First-principles data

| Formula | Space group | Method | Remark | Maximum zone-center phonon frequency (no LO-TO splitting) [cm⁻¹] |
|---|---|---|---|---|
| Sr2ZnPBi | P21/m | GGA-PBEsol | without LO-TO splitting | 363 |
| ordered Cd0.2Hg0.8S0.6Te0.4 | Imm2 | WC | without LO-TO splitting | 281 |